Computed values

compound & space group & theory & result \\
\hline
NaNpO$_3$ (sodium neptunium oxide) & Cc & r²SCAN & formation energy from the elements -2.93 eV/atom \\
C9H10O4 & P21 & r2SCAN+rVV10 & ⟨q$_{Bader}$⟩(C) 0.34 e; ⟨q$_{Bader}$⟩(H) 0.18 e; ⟨q$_{Bader}$⟩(O) -1.22 e \\
CrTa$_4$Se$_4$ (chromium tantalum selenide) & Pbam & r2SCAN+rVV10 & occupation n_3d per Cr atom 5.1; E$_F$-referenced center of mass of the occupied Cr 3d partial DOS -2.46 eV; occupation n_5d per Ta atom 3.9; E$_F$-referenced center of mass of the occupied Ta 5d partial DOS -2.98 eV; occupation n_4p per Se atom 4.5; E$_F$-referenced center of mass of the occupied Se 4p partial DOS -3.90 eV \\
Sr2PdAuAl4 & Amm2 & r²SCAN & σ$_{abs}$/V for a small spherical nanoparticle in water at λ = 400–700 nm 23 μm²/μm³; σ$_{abs}$/V for a small spherical nanoparticle in water at λ = 700–1350 nm 7.3 μm²/μm³ \\